Calculations on tetragonal Hf2N (P42/mnm, no. 136) with LAK (remark: doubtful: it includes the strain energy of another functional's geometry) yield a formation enthalpy of -1.3 eV atom⁻¹.
Calculations on rhombohedral BVCSi (R3m, no. 160) with r2SCAN+rVV10 (remark: doubtful: it includes the strain energy of another functional's geometry) yield a formation enthalpy of 0.0 eV atom⁻¹.